DFT results

At the DFT (r2SCAN) level, fluorite-type PtGa2 (remark: doubtful) shows a density of states within about 0.4 eV of the Fermi level of 0.416 states/eV per atom.

According to DFT (PBE), spinel ZnIn2O4 (space group No. 227) has a computed widest gap near the Fermi level of 1.162 eV and a computed gap between filled and empty levels of 1.162 eV.

At the DFT (PBEsol) level, hexagonal Ca3Ag3AsP2 (space group No. 190) shows a volume of 19.6 Å³ per atom.

At the rev-vdW-DF2 level, 1T-CrTe2 (space group No. 164) shows a volume of 25.2 Å³ per atom.

At the DFT (PBE) level, Al substituting for Si (site 2 of 2) in 4H-SiC (space group P63mc) (1 in 16) shows a substitution energy of 1.64 eV.

At the SevenNet-l3i5 (machine-learned potential) level, Mg5Al3 (space group Amm2) shows an energy of formation of 0.01 eV per atom.

At the PET-OMat-S (machine-learned potential) level, tetragonal TaAs(1 1 0) surface (space group No. 109) (6.1 Å film) shows a surface energy of 1.78 J/m².

At the DFT (PBEsol) level, Va_O^× in rutile CrO2 (space group No. 136) (24-atom cell) shows a mean outward shift of the defect site's first shell of neighbours of 0.182 Å and a largest shift of a host atom of 0.275 Å.

According to PET-MAD-S 1.6+D3(BJ) (machine-learned potential), monoclinic Zn4S2SeTe (space group No. 8) has a bulk modulus of 66 GPa.

At the DFT (PBEsol) level, rutile-type OsO2(0 0 1) surface (9.6 Å film) shows a density of states within about 0.2 eV of the Fermi level of 0.390 states/eV per atom.

At the DFT (PBEsol) level, Au_Ni^× (next to 1 Au, 3 Cu, 6 Ni and 4 Sn) in rhombohedral Ni4AuCuSn2 (space group No. 166) (32-atom cell) shows a density of states within about 0.4 eV of the Fermi level of 0.491 states/eV per atom.

At the DFT (PBE) level, Ga_As^× in zinc-blende GaAs (space group No. 216) (32-atom cell) (remark: doubtful: the moment doesn't fit the electron count, so bands are partly filled on this k-mesh) shows a net spin moment of the cell of 0.889 μB and a largest spin moment on one atom of 0.223 μB.